Computed values

compound	space group	case	functional	remark	Seebeck coefficient at 900 K and a carrier concentration of 1e+18 cm⁻³ [uV/K]	Seebeck coefficient at 900 K and a carrier concentration of 1e+19 cm⁻³ [uV/K]	Seebeck coefficient at 900 K and a carrier concentration of 1e+20 cm⁻³ [uV/K]	Seebeck coefficient at 900 K and a carrier concentration of 1e+21 cm⁻³ [uV/K]
C$_4$H$_7$ClN$_2$Na$_2$O$_4$S	Imma	positive charge carriers (holes)	r²SCAN + SOC	-	732	533	334	131
AgBi2CuO2Se2	P-4m2	holes	r²SCAN + SOC	The undoped crystal's own electrons and holes change the coefficient by 10 μV/K or more up to 10¹⁹ per cm³ at 600 K and up to 10²⁰ at 900 K, and the second set's often at heavier doping and lower temperature too. Those values, of which some even have their sign reversed, hang on the gap, and on giving electrons and holes the same relaxation time. r2SCAN usually makes a gap too narrow. HSE06 gives these bands a gap of 0.83 eV	-136	-33	333	188
ScSe$_2$	C2/m	electron carriers	r²SCAN + SOC	The undoped crystal's own electrons and holes change the coefficient by 10 μV/K or more up to 10¹⁹ per cm³ at 600 K and up to 10¹⁹ at 900 K, and the second set's often at heavier doping and lower temperature too. Those values hang on the gap, and on giving electrons and holes the same relaxation time. r2SCAN usually makes a gap too narrow. HSE06 gives these bands a gap of 0.87 eV	-21	-166	-237	-87
ditin trioxide	R-3	positive charge carriers (holes)	r²SCAN + SOC	-	609	412	226	108
In$_2$SiS$_3$	P-1	electron carriers	HSE06 + SOC	-	-677	-479	-285	-112
tungstic oxide	Pbcm	positive charge carriers (holes)	HSE06 + SOC	-	819	621	423	227
Cu$_2$GaAlS$_4$	I-42m	positive charge carriers (holes)	HSE06 + SOC	-	736	538	343	174
cubic lanthanum(III) hydride	-	electron carriers	r²SCAN + SOC	The undoped crystal's own electrons and holes change the coefficient by 10 μV/K or more up to 10¹⁹ per cm³ at 300 K, up to 10²⁰ at 600 K and up to 10²⁰ at 900 K, and the second set's often at heavier doping and lower temperature too. Those values, of which some even have their sign reversed, hang on the gap, and on giving electrons and holes the same relaxation time. r2SCAN usually makes a gap too narrow. HSE06 gives these bands a gap of 0.21 eV	3	-19	-205	-219